Simulation summary

Task: estimate the r²SCAN+rVV10 result for RP-phase Sr4Sn3O10 (fully optimized at 0 GPa, P21/c space group) (remark: not checked against measurements; the Ruddlesden-Popper cell can't hold tilts that may lower it).
Answer: mean Sr–X distance (X = bonded atom) 2.653 angstrom, shortest Sr–ligand distance 2.421 angstrom, CN_eff(Sr) 7.7, Δr_max(Sr) from the ideal site 0.15 angstrom, mean Sn–X distance (X = bonded atom) 2.054 angstrom and shortest Sn–ligand distance 2.043 angstrom

Q: What does HSE06 on r²SCAN geometries give for an O atom (bonded to 2 Ga and 1 Zn at 1.84 to 2.11 Å) in amorphous gallium-zinc oxide (1:1 Ga:Zn) (pristine structure from quench run 4) (remark: such values missed their lab check; a learned potential made the glass; the sign means little, as η is near 1)?
A: The ¹⁷O C_Q is -4.38 MHz.

Q: What does RPBE//r²SCAN+rVV10 give for the reaction HCl(g) → Cl(surface) + 1/2 H2(g) on Cl adsorbed on clean GaN(10-10), coverage 8.1 nm⁻² (0.99 nm² supercell) (remark: not checked against measurements; a rebuilt layer, which a real surface needn't reach)?
A: The coverage-averaged reaction energy, 0 → this coverage is -0.29 eV.

Task: estimate the PBEsol result for a single Co adatom on the Co/Al(111) surface alloy with 25% Co in the top layer (remark: the same calculation in r2SCAN+rVV10 missed its lab check on metal adatoms; a lower site may have been missed; the clean slab's structure differs between functionals; the added element's arrangement is assumed; one such structure, met by chance).
Answer: E_ads relative to the isolated atom, incorporated or surface-restructured configuration -7.195 eV

Q: What does r²SCAN+rVV10 give for Sb_2 on clean β-Si3N4(0001) (unreacted with the surface) (remark: this method missed its lab check; the surface is metastable, as it has a lower form)?
A: The total energy difference, heaped or upright configuration minus flat-lying configuration is 3.24 eV.

Q: What does HSE06-D3(BJ)//r²SCAN+rVV10 give for the reaction AlCl3(g) → AlCl2* + Cl* (dissociative adsorption; AlCl2 goes to the N atom and Cl to the Al atom) at two top atoms that face each other across a trough (bare Al and bare N) on clean AlN(10-10) surface (cell area 1.23 nm²) (remark: not checked against measurements)?
A: The binding energy of the reactant to the surface (negative if bound) is -4.62 eV and the product energy relative to the isolated reactants is -4.42 eV.

Q: What does HSE06 on r²SCAN geometries give for a Zn atom (bonded to 4 O; 3.94 Å from the defect) at an O vacancy holding one H (charge +1; as H on metal; the missing O was bonded to 2 In and 1 Zn; nearest metals Zn at 1.8 Å, In at 2.1 Å, In at 2.6 Å, In at 3.7 Å and Zn at 3.8 Å) in amorphous indium-zinc oxide (2:1 In:Zn) (remark: such values missed their lab check; a learned potential made the glass; includes a lasting rearrangement of the glass)?
A: The C_Q (e²qQ/h) of ⁶⁷Zn is 33.8 MHz.

Q: What does HSE06 give for a complex of a gallium-for-hafnium substitution and a vacancy on the oxygen sublattice in ordered Hf0.5Zr0.5O2 in Pc, #7 (polar orthorhombic phase, Hf and Zr in alternate (001) planes, charge -2, spin 1/2, on the O site with 2 Hf and 1 Zr at a mean 2.11 Å, about C1 symmetry, nucleus: O with 1 Hf at 2.02 Å and 2 Zr at 2.03 to 2.11 Å, 5.68 Å from the atom with the most spin)?
A: The p-orbital spin population in the atom's PAW sphere is 0.006 electrons.

Task: estimate the HSE06 result for a bromine interstitial in wurtzite zinc oxide in P63mc, #186 (at the global minimum of its migration energy profile) (remark: a rival form or path lies close; not checked against measurements).
Answer: relaxation volume for q = -1, EF at the VBM 25.1 Å³ and relaxation volume of the defect with charge -1, electron chemical potential at the CBM 22.5 Å³

Q: What does RPBE//rev-vdW-DF2 give for the reaction Ti(CH3)(Cp)* → Ti(Cp)* + CH3* on Si/Ti-terminated Ti5Si3(0001) (remark: the program warned about an electronic state)?
A: The Ea from the adsorbed reactant is 0.27 eV.

Task: estimate the r²SCAN+rVV10 result for the ligand transfer F* + SiHCl(CH3)2 → Cl* + SiHF(CH3)2, which hands Cl to a top In atom (originally bonded to 6 F) on InF3(01-12) (1.17 nm² cell) (remark: not checked against measurements).
Answer: energy of the most strongly bound state found relative to the separated reactants -1.31 eV and reaction energy from the strongest-bound state located to the separated products 0.61 eV

Task: estimate the optB88-vdW//rev-vdW-DF2 result for SiHCl3 adsorbed on Si-terminated PtSi(011) (axes b < a < c) precovered with 3.8 CH3 per nm² (supercell area of 1.58 nm²) (remark: the same calculation in rev-vdW-DF2 missed its lab check on clean surfaces).
Answer: adsorption energy ΔE_ads (exothermic negative) -0.61 eV and change in adsorption energy relative to the clean surface (positive = weaker binding) -0.12 eV

Task: estimate the PBEsol result for P substituting for Ru at the coincidence interface of RuAl(110) with N-terminated TiN(111) (A = 1.64 nm² per solute, coincidence lattice of 13:21 surface meshes, azimuthal rotation 11.3°, TiN strained by 1.7% and -1.2%) (remark: the same calculation in r2SCAN missed its lab check; an idealized interface, with no sites tried inside the TiN).
Answer: solute-induced change in the work of separation per solute atom in the Rice-Wang model, solute on the RuAl side after fracture (negative = embrittling) -0.65 eV

Q: What does HSE06 on r²SCAN geometries give for aluminum arsenide in F-43m, #216 (under uniaxial tension along [221], all other stress components relaxed) (remark: on a coarse k-mesh that may miss the band edges)?
A: The Eg at σ_max(r2SCAN) is 0.95 eV.

Q: What does r²SCAN+rVV10 give for a surface Rh atom (bonded to 9 Rh, and to 2 C of the adsorbate; 0.2 Å above the adsorbate-free surface's top heavy atom) beside reacted Cr(CO)6 (split into C4CrO4 (on Rh) and 2 × CO (on Rh)) on bare Rh(111) (coverage 1.01 per nm²) (remark: other products may be lower)?
A: The smallest bonded Rh–Rh distance is 2.68 angstrom, the longest Rh–Rh bond length is 2.79 angstrom, the distance from Rh to the nearest C atom of the adsorbate is 2.09 angstrom and the d_max(Rh–C_ads) is 2.54 angstrom.

Task: estimate the r2SCAN result for an erbium-for-aluminum substitution in zinc-blende aluminum phosphide in F-43m, #216.
Answer: Bader charge of the Er atom in charge state 0 1.73 e

Task: estimate the r2SCAN result for a Zn atom (neighbours O at 1.99, 2.00 and 2.06 Å; H at 1.62 Å; nearest metal In at 3.13 Å; 1.62 Å from the defect) at an O vacancy holding one H (charge +1; as H on metal; the missing O was bonded to 2 In and 1 Zn; nearest metals Zn at 1.9 Å, In at 2.2 Å, In at 2.6 Å, Zn at 2.7 Å and In at 3.3 Å) in amorphous indium-zinc oxide (5:1 In:Zn) (remark: not checked against measurements; a learned potential made the glass; includes a lasting rearrangement of the glass; without the cell's charged background, about 0.2 eV higher per unit of positive charge; with the core hole its sign may differ).
Answer: initial-state ΔBE(Zn 1s) vs. the Zn mean in the defect-free film 0.66 eV and Zn 1s binding energy shift without final-state effects, relative to the same atom in the absence of the defect 0.75 eV

Task: estimate the ωB97M-V/SMD//B3LYP-D4 result for the aqueous cleavage of the Nb-O bond of NbO(OH)2-ONbO(OH)2 (a cluster model of Nb2O5) by water (3 further explicit waters, in pure water, hydrolysis) (remark: this method missed its lab check; the change with temperature is unreliable; the metal has fewer neighbors than in many solids, so may react far more easily than its film; the metal may hold too few waters; ωB97M-V's barriers on metals are below measured ones; forms with a further bridge, which can be much lower, were left out).
Answer: maximum Gibbs energy rise from the reactants or any minimum to a later transition state at 80 °C 43.7 kJ/mol, base-10 logarithm of the per-bond Eyring rate (s⁻¹) in neat water at 80 °C 6.4, maximum Gibbs energy rise from the reactants or any minimum to a later transition state at 160 °C 45.9 kJ/mol and base-10 logarithm of the per-bond Eyring rate (s⁻¹) in neat water at 160 °C 7.4

Task: estimate the r²SCAN+rVV10 result for one He atom in amorphous WO3 network (lowest-energy solute site in one amorphous cell, centred 3.6 Å from the nearest atom of the solute-free host, minimum solute–host separation r(He–O) = 3.58 Å) (remark: not checked against measurements; a learned potential made the glass; bonds of the glass change; its cells are open ones, with large voids; counted from a lower form of the glass).
Answer: E_sol (vs. free gas, < 0 if bound) -0.01 eV and ZPE correction to the solution energy 0.01 eV

Task: estimate the transition-state theory on r²SCAN+rVV10 result for the reaction O-H* + GeF4 → O-GeF3* + HF (first ligand exchange) on hydroxylated m-HfO2(-111) (2.3 terminal OH nm⁻², 2.3 bridging OH nm⁻²) (cell area 1.31 nm²) (remark: this method missed its lab check on barriers; other bonds change too; the products lie above the transition state).
Answer: log_10 k(100 °C) for barrier crossing by the adsorbed reactant (k in s⁻¹) -4.0, log_10 k(200 °C) for barrier crossing by the adsorbed reactant (k in s⁻¹) -0.6, log_10 k(300 °C) for barrier crossing by the adsorbed reactant (k in s⁻¹) 1.6 and log_10 k(400 °C) for barrier crossing by the adsorbed reactant (k in s⁻¹) 3.1

Q: What does PBEsol on r²SCAN geometries give for dissolved Mg in RhAl in Pm-3m (rich limits set by the pure elements or spontaneous vacancies, ignoring other compounds) (remark: the same calculation in r2SCAN missed its lab check)?
A: The equilibrium activation energy for diffusion by the Al vacancy mechanism, relative to its most stable site (Rh-rich limit) is 2.26 eV and the Q (V_Al mechanism, equilibrium, Al-rich, from the most stable site) is 4.19 eV.

Q: What does HISS give for a complex of a fluorine-for-oxygen substitution and a hydrogen interstitial in quartz (silica) in P3221, #154 (spin-polarized, total moment 0 μB at charge state +2 and 1 μB at charge state +1, not the lowest-energy structure but a metastable one at charge state +1) (remark: one charge is never the lowest (negative U); the pair isn't bound at some charges; this method missed its lab check)?
A: The (+2/+1) level relative to the valence band maximum is 5.60 eV and the (+2/+1) level's depth below the conduction band minimum is 3.37 eV.

Task: estimate the r²SCAN+rVV10 result for a gadolinium-for-germanium substitution in orthorhombic germanium selenide.
Answer: Bader charge of the Gd atom in charge state +1 1.82 e

Q: What does HSE06 give for an As vacancy near the interface of pseudomorphic Al0.25Ga0.75As on GaAs(001) (z = 7.8 Å into Al0.25Ga0.75As, with z = 0 at interface 2, site surrounded by 1 Al and 3 Ga nearest neighbours) (remark: one site in one model; not converged with the cell's size; this method missed its lab check)?
A: The trap energy ET − EV for the -1/-3 transition, with respect to the GaAs valence band is 1.12 eV, the CTL (-1/-3) depth below the GaAs CBM is 0.13 eV, the trap energy ET − EV for the -1/-3 transition, with respect to the Al0.25Ga0.75As valence band is 1.26 eV and the CTL (-1/-3) depth below the Al0.25Ga0.75As CBM is 0.32 eV.

Task: estimate the HSE06 (partly with r²SCAN force constants) + T-matrix and Boltzmann transport result for Ru on Ga's site in zinc-blende GaP in F-43m (charge +1, no free-carrier scattering, 1e20 defects/cm³) (remark: the same calculation in r2SCAN missed its lab check on dopants that give free carriers; the defect's scattering is probably a little low; from a small supercell, whose images affect the defect strongly).
Answer: κph at room temperature for a 20 nm phonon-boundary scattering length 7.37 W m⁻¹ K⁻¹, κph at room temperature for a 100 nm phonon-boundary scattering length 18.8 W m⁻¹ K⁻¹ and κph at room temperature for a 1000 nm phonon-boundary scattering length 47.0 W m⁻¹ K⁻¹

Task: estimate the PBE0-D3(BJ) on r²SCAN+rVV10 geometries result for the reaction Sr-O + NH3 → Sr-NH2 + H-O of one molecule with one Sr-O bond in amorphous SrTiO3 network (averaged over 3 representative bonds) (remark: the same calculation in r2SCAN+rVV10 missed its lab check on reaction energies; a learned potential made the glass; the search is unsure in glasses with a metal; at some sites the attacked bond doesn't fully break).
Answer: ΔEr with respect to the isolated gas molecule and the empty glass host (exothermic if < 0) 1.16 eV

Q: What does CCSD(T)//ωB97X-D3(BJ) give for the gas-phase ion-pair formation e⁻ + ScCl2(OtBu) → ScCl(OtBu)⁺ + Cl⁻ + e⁻ (remark: not checked against measurements)?
A: The thermochemical threshold at 0 K is 8.00 eV.

Q: What does rev-vdW-DF2 with HSE06 band edges give for a strontium-for-aluminum substitution in ordered In0.125Al0.875N in Cm, #8 (ordered compound, not a random alloy, Wyckoff site 2a, 4 × N at d_avg = 1.91 Å, Δμi = 0 for every element i (relative to the pure element)) (remark: not converged with the cell's size; not checked against measurements)?
A: The E_form (EF at midgap) is 4.15 eV and the thermodynamically stable charge state at EF = E_VBM + Eg/2 is -1 e.

Q: What does PBEsol on rescaled r²SCAN geometries give for chlorine trapped by the nitrogen vacancy in TiAlN2 in I41/amd, #141 (Cl adjacent to 3 Al, 3 Ti, 2 N) (remark: not checked against measurements; the small cell strains the interstitial, raising its energy)?
A: The vacancy trapping energy of interstitial chlorine neglecting zero-point energy (positive when trapping is favorable) is 6.05 eV and the zero-point-corrected vacancy binding energy E_bind of interstitial Cl (ZPE from r2SCAN, positive when binding is favorable) is 6.05 eV.

Task: estimate the optB88-vdW//rev-vdW-DF2 result for the reaction ScCp2Cl* → ScCpCl* + (Cp)* on Al/Sc-terminated Al3Sc(111) precovered with 3.4 CH3CH(CH2)CH3 per nm² (supercell area of 2.03 nm²) (remark: the same calculation in rev-vdW-DF2 missed its lab check on clean surfaces' barriers; DFT didn't follow the whole path; it binds differently on the clean surface; the clean surface's value is doubtful).
Answer: change in apparent activation energy relative to the clean surface, both measured from the gas phase 3.08 eV

Q: What does HSE06 on r²SCAN geometries give for an O atom (bonded to 1 In and 3 Ga at 1.84 to 2.38 Å) in amorphous indium-gallium oxide (1:2 In:Ga) (pristine structure from quench run 8) (remark: such values missed their lab check; a learned potential made the glass)?
A: The ¹⁷O C_Q is 3.28 MHz.

Q: What does HSE06 ΔSCF on r²SCAN geometries give for the nearest metal to an H on metal at an O vacancy holding one H (charge -1; with two electrons trapped on metals) in amorphous form of In2O3 (remark: not checked against measurements; a learned potential made the glass; most sites may ionize in a larger cell; some sites aren't minima in HSE06; some sites include a lasting rearrangement of the glass; most sites are probably less stable than at charge +1)?
A: The intersite spread in the chemical shift of the In 3d photoelectron binding energy (1σ, restricted to the 9 sites where that atom is In) is 0.22 eV.